Compound & Space group & System & Method & Density of states within about 0.4 eV of the Fermi energy [states/eV per atom] \\
\hline
Cu1 La4 Pt3 & Pmm2, #25 & neutral native Cu interstitial, 32-atom host supercell & DFT-PBEsol & 0.749 \\